Computed values

With r2SCAN+rVV10, we obtain for the reaction B-C + CH3OH → B-OCH3 + H-C of one molecule with one B-C bond in amorphous SiBCN with 8 at.% H (Si28B24N54C8H10 model) (at one 1.53 Å bond picked for a low transition state, with the attacked B bonded to 2 N and 1 C, and the leaving C to 2 B and 2 Si at angles of 86°, 113° and 129° to the bond, before the molecule comes) (remark: the glass is a bond-switching model) a partial charge of the attacked boron from Bader analysis of 2.16 e and a net atomic charge of the leaving C from Bader analysis of -2.67 e.
With LAK with a full core hole on r2SCAN geometries, we obtain for an O atom (neighbours Zn at 1.86 Å (which has 4 O), Zn at 1.88 Å (4 O), In at 2.03 Å (4 O)) in amorphous multicomponent oxide with In, Ga and Zn cations in a mole ratio of 5:1:6 (sample 5, generated by quenching, no defect introduced, smeared by 1 eV, energy axis anchored to the peak position measured for ZnO) (remark: such values missed their lab check; a learned potential made the glass) an E_onset (O K-edge, σ = 0.25 Mb) of 531.63 eV, a spectral centroid Ec of the oxygen K-edge absorption in the range 528 to 548 eV of 538.53 eV, an O K-edge XANES peak energy (peak 1 of 3) of 533.8 eV, an O K-edge XAS peak position (peak 2 of 3) of 535.4 eV and an O K-edge photoabsorption peak location (no. 3 of 3) of 537.0 eV.
Calculations on the second transition state in the aqueous oxidation of the Si-Si bond of SiF2-Si on an edge of a ten-atom cage cut from silicon and capped with H, as on a (100) face (a cluster model of silicon) by H2O2 with HF (3 further explicit waters, etchant at 1 mol/L, its parts already together, multistep oxidation; at this point: Si-O forms, Si-Si breaks, O-O breaks and H transfer) with ωB97M-V/SMD//B3LYP-D4 yield a Wiberg index of the scissile Si–Si bond to the leaving group of 0.68, an IAO charge on the central Si atom of 1.32 e and an IAO atomic charge on the departing Si atom of -0.04 e.
With HSE06, we obtain for the K interstitial paired with Mg substituting for Si in α-quartz silica in P3_221 (charge 0, spin 1/2, about C1 symmetry, nucleus: O with 2 Si at 1.64 to 1.66 Å and 1 K at 2.77 Å, 5.01 Å from the atom with the most spin) (remark: HSE06, which gave the structure, may spread the hole too far) a ¹⁷O isotropic hyperfine coupling constant of -7.21 MHz, an axial component of the ¹⁷O hyperfine tensor, (A∥ − A_iso)/2 of -1.76 MHz, an e²qQ/h for ¹⁷O of -5.68 MHz, an electric field gradient asymmetry parameter of 0.33, an atomic spin population (Voronoi partitioning) of 0.009 electrons and an atomic s spin population ρs (PAW sphere) of 0.001 electrons.
Calculations on t-Hf0.5Zr0.5O2 (space group P42/nmc) with uncompensated vacancies on 3.12% of the O sublattice (epitaxially strained to the (001) plane of the polar phase at -2% biaxial strain, in its own lowest-energy orientation, single Hf16Zr16O62 SQS) with r2SCAN+rVV10 (remark: not checked against measurements) yield a mean electronic dielectric constant of 5.36.
With r2SCAN with semicore states, we obtain for an O atom (bonded to 2 In and 2 Zn at 2.00 to 2.19 Å) in In-Zn-O in the amorphous phase (In:Zn at. ratio 1:5) (defect-free, melt-quenched sample 6) (remark: such values missed their lab check; a learned potential made the glass) a ¹⁷O quadrupolar coupling constant C_Q of -2.53 MHz.
With HSE06-D3(BJ)//r2SCAN+rVV10, we obtain for the reaction In* + 3 F* + 3 Htfac(g) → In vacancy + In(tfac)3(g) + 3 HF(g) (tfac = trifluoroacetylacetonate) at a top In atom (originally bonded to 6 F) on InF3(01-12) (1.17 nm² slab cell) (remark: r2SCAN+rVV10 missed its lab check on which materials etch) an overall ΔE per removed atom of 3.14 eV.
Calculations on the gas-phase protolysis Nb(N(CH3)2)5 + HI → Nb(N(CH3)2)4I + HN(CH3)2 with ωB97X-D3(BJ) yield a r(Nb–I) for the bond formed in the first product of 2.85 Å, a Mayer bond index for the Nb-I bond formed in the first product of 1.06, a net atomic charge of Nb in the first product by Hirshfeld partitioning of 0.80 e, an interatomic distance R(H-N) of the newly created bond in the second product of 1.01 Å and a second-product Mayer bond order for the newly created H–N bond of 0.98.